RPBE gives fcc Ir Σ5 (310)[001] symmetric tilt grain boundary with N segregant (solute concentration per unit boundary area: 1.07 nm⁻²) (remark: the same calculation in r2SCAN missed its lab check) a most negative segregation energy among the sites, from the most stable site in bulk Ir (negative = attractive) of -1.42 eV.

r2SCAN-D4//ωB97X-D3(BJ) gives gaseous AlMe2 (name: dimethylaluminium) (remark: not checked against measurements) an ionisation energy (vertical) of 7.09 eV, an electron affinity (vertical) of 0.44 eV, an electron affinity (adiabatic) of 0.72 eV and a vertical photodetachment energy of the anion of 0.94 eV.

B2GP-PLYP-D3(BJ)//ωB97X-D3(BJ) gives the gas-phase dissociative ionization e⁻ + Al(SH)2 → Al(SH)⁺ + SH + 2 e⁻ (remark: not checked against measurements) a thermodynamic threshold (T = 0 K) of 10.74 eV.

r2SCAN meta-GGA gives one impact of a neutral 35 eV Ar atom on bare monoclinic HfO2(-111) (incident along the normal, aimed at a point 0.1 Å from the middle of the widest gap between the top atoms, on a line that passes 0.30 Å from O 2.0 Å below the top and 1.78 Å from Hf 1.5 Å below the top, slab at 0 K, at the moment of the greatest force on the projectile) (remark: not checked against measurements; one trajectory, not a mean) a potential energy change ΔE$_{pot}$ from the resting slab and far-off projectile of 17.42 eV.

HSE06 hybrid DFT gives tetragonal ZrO$_{2}$ in P42/nmc with Al at 3.12% and Y at 3.12% of the cation sites and O vacancies at 1.56% of the O sites for charge neutrality (fully relaxed, single Zr$_{30}$AlYO$_{63}$ SQS) (remark: not checked against measurements) a computed energy band gap (counting any defect levels) of 5.6 eV.

rev-vdW-DF2//r2SCAN+rVV10 predicts that the reaction C-H* + MoO2Cl2 → C-MoO2Cl* + HCl (ligand exchange on a hydrogen-ended surface) on diamond(111), with one H on each top C atom (0.88 nm² slab cell) (remark: not checked against measurements) has an energy barrier measured from the adsorbed state of 3.52 eV, a transition-state energy relative to the separated reactants of 3.19 eV, a reverse reaction barrier relative to the adsorbed product state of 1.77 eV and a maximum uphill energy along the full pathway through desorption, from any state to any later one of 3.52 eV.

transition-state theory on rev-vdW-DF2//r2SCAN+rVV10 gives the reaction Mo(NtBu)2(NMe2)2 → Mo(NtBu)2(NMe2)* + NMe2* (Mo(NtBu)2(NMe2)2 = bis(tert-butylimido)bis(dimethylamido)molybdenum) at a full inhibitor layer of butanal (bound by butanal → C4H7O* + ½ H2; 4.0 per nm²), less one molecule per cell, on clean W(110) surface (A = 1.48 nm², P = 10 Pa) (remark: not checked against measurements; the inhibitors move aside, over an unknown barrier; with estimated vibrations) an Arrhenius activation energy referenced to the adsorbed state at 250 °C of 1.88 eV, a log10 k$_{fwd}$ (k$_{fwd}$ in s⁻¹, adsorbed reactant) at 250 °C of -8.8, a log10(k$_{rev}$/s⁻¹) at 250 °C of 0.0 and a log10(r$_{fwd}$ / s⁻¹) per site at 250 °C, reverse reaction neglected of -17.0.

RPBE predicts that a Si dangling bond (three Si back bonds) near the interface of HfO$_{2}$/SiO$_{2}$/Si(001) (0.6 Å into the Si from interface 4, the lower (001) face of Si against SiO2, total charge 0, reaction: Si-H + H2O → Si-OH + H2) (remark: one path at one site in one model; an end point may not be fully relaxed; the path dips below its start; not checked against measurements) has a barrier for the forward reaction of 1.48 eV.

RPBE//rev-vdW-DF2 predicts that COOH* → COH* + O* on Ru(0001) has a forward activation barrier from the adsorbed reactant of 1.30 eV.

B2GP-PLYP-D3(BJ)//ωB97X-D3(BJ) predicts that the gas-phase dissociative ionization e⁻ + Ag(dmae) → Ag⁺ + dmae + 2 e⁻ (dmae: 2-dimethylaminoethoxo) (remark: not checked against measurements) has a thermodynamic threshold (T = 0 K) of 9.85 eV.

rev-vdW-DF2 predicts that the Mo(CO)6* + O* → Mo(CO)5* + CO2* step on the (110) surface of Mo (remark: a lower path, on which other bonds change too, may exist) has a r(Mo···C) of the scissile bond in the transition structure of 3.30 Å, a C···O distance in the TS geometry (bond making) of 1.74 Å, a ν‡ (magnitude of the imaginary frequency, fixed slab) of 382 cm⁻¹, a net Bader charge of the adsorbate at the transition state of -3.27 e and a ZPVE correction to the forward barrier height of 0.00 eV.

RPBE on r2SCAN geometries gives vacancy-assisted Co migration in hexagonal titanium aluminum nitride Ti$_{2}$AlN (P6$_{3}$/mmc) (on the Al sublattice, in a pair with one Al vacancy) a Co magnetic moment in the lowest-energy configuration of 1.21 Bohr magnetons.